Simulation summary

Mo₄SSe₇ (P3m1, trigonal), +0.5% biaxial strain parallel to (0001) by PBE+D3(BJ) => cell volume per atom 19.5 A^3/atom
GaBAsSb (R3m, rhombohedral) by LDA => conduction-band effective mass 0.29 m₀